First-principles data

compound & case & theory & remark & result \\
\hline
GaN (wurtzite), Ca content 16.7% and Nb content 8.33% of cation sites & σ = 0, single SQS configuration, Ga36Ca8Nb4N48 & r²SCAN & the same calculation in r2SCAN+rVV10 missed its lab check & electronic dielectric constant in the basal plane 5.90; ε_∞ parallel to c 5.98 \\
pair of neutral Ne and Pt atoms in vacuum & lowest electronic state identified & scalar-relativistic r2SCAN & - & E_HOMO at R = 1.2 Å -4.55 eV; E_HOMO at R = 1.3 Å -5.09 eV; E_HOMO at R = 1.4 Å -5.46 eV; E_HOMO at R = 1.5 Å -5.43 eV; E_HOMO at R = 1.6 Å -5.24 eV; E_HOMO at R = 1.8 Å -4.90 eV \\